{"formula": "beta-silicon nitride", "case": "substitutional Hf impurity at the Si site (Hf_Si), neutral charge state", "xc": "r²SCAN + T-matrix", "remark": "not checked against measurements; this method makes the pure crystal's conductivity far too high", "resonant frequency of phonon–defect scattering [THz]": 2.7}
{"formula": "electron-impact fragmentation of SiH2F2 gas into the cation SiHF2⁺ and the atomic anion H⁻", "xc": "B2GP-PLYP-D3(BJ)//ωB97X-D3(BJ)", "remark": "not checked against measurements", "thermochemical threshold Eth(0 K) [eV]": 11.85}
{"formula": "clean copper (111) surface", "case": "reaction Hf(NMe2)4 → C8H23HfN4* + H* (by C-H scission; Hf(NMe2)4 = tetrakis(dimethylamido)hafnium) at a full inhibitor layer of methanesulfonic acid (bound by MeSO3H → CH3SO3* + ½ H2; 5.4 per nm²), less one molecule per cell,, in-plane cell area 1.48 nm², pressure of the gas 10 Pa", "xc": "transition-state theory on r²SCAN+rVV10", "remark": "not checked against measurements; an unconfirmed saddle; the inhibitors move aside, over an unknown barrier; the reference layer relaxed to a lower form; with estimated vibrations", "activation energy for reaction out of the adsorbed state from the Arrhenius equation at 250 °C [eV]": 0.38, "log10 of the attempt frequency for reaction from the adsorbed state in s⁻¹ at 250 °C": 13.1, "log10 of the rate constant from the adsorbed state in s⁻¹ at 250 °C": 9.5, "log10 of the backward rate constant (s⁻¹) at 250 °C": 4.4, "log10 of the reactive uptake coefficient at 250 °C": -1.6}
{"formula": "amorphous HfO2 film surface with an areal OH density of 6.7/nm²", "case": "tricarbonyl(trimethylenemethane)ruthenium adsorbed on a full inhibitor layer of butylphosphonic acid (bound by BuPO3H2 + OH* → PC4H10O3* + H2O; 3.3 per nm²), in-plane cell area 1.19 nm²", "xc": "rev-vdW-DF2//r²SCAN+rVV10", "remark": "not checked against measurements; one patch of a glass that a learned potential made", "energy of molecular adsorption, with negative values meaning bound [eV]": -0.53}
{"formula": "gaseous Cu(OMe)2⁺", "case": "triplet, cation of: dimethoxocopper", "xc": "B2GP-PLYP-D3(BJ)//ωB97X-D3(BJ)", "remark": "the singlet is spin-contaminated, so the true gap is probably about twice this; a ground state's spin is unsure", "relative electronic energy of the singlet (triplet = 0) [eV]": 0.02}
{"formula": "single palladium atom on the (110) face of tantalum", "case": "adsorption only, no surface reaction", "xc": "GGA-PBEsol", "remark": "the same calculation in r2SCAN+rVV10 missed its lab check", "E_bind vs. free atom (> 0 if bound) [eV]": 5.37}
{"formula": "methylated amorphous SiO2 (a model of SiOCH), with 2.8 Si-CH3 and 1.4 OH per nm²", "case": "reaction Mo(C6H6)2 → Mo(C6H6)* + C6H6, 1.45 nm² cell, gas at 10 Pa", "xc": "transition-state theory on ωB97M-V//r²SCAN+rVV10", "remark": "r2SCAN+rVV10 missed its lab check on sticking probabilities; a lower path may exist; a structure isn't fully relaxed; an upper limit; from a constrained structure, not a true saddle; one patch of a glass that a learned potential made; the slab may have a lower form; with estimated vibrations", "log10 of the net rate per site in s⁻¹ at 150 °C, ignoring competing reactions": -20.5, "log10 of the net rate per site in s⁻¹ at 250 °C, ignoring competing reactions": -16.0, "log10 of the net rate per site in s⁻¹ at 350 °C, ignoring competing reactions": -13.0, "log10 of the net rate per site in s⁻¹ at 450 °C, ignoring competing reactions": -10.8}
{"formula": "gaseous V(O)H2", "case": "name: dihydridooxovanadium", "xc": "PBE0-D3(BJ)//ωB97X-D3(BJ)", "remark": "not checked against measurements", "ionisation energy (vertical) [eV]": 9.54, "AIE (cation rearranges) [eV]": 7.34, "vertical electron affinity (VEA) [eV]": 1.16, "EA (adiabatic) [eV]": 2.00, "VDE of the anion [eV]": 2.26}